Computed values

crystal; symmetry; case; theory; remark; formation energy ΔE_f with the Fermi level at the center of the bandgap [eV]; favored charge state for the Fermi level at the gap center [e]
cubic SrTiO3; Pm-3m; Al on Ti's site, with the pure elements as reservoirs; r²SCAN with HSE06 band edges; not checked against measurements; 1.91; -1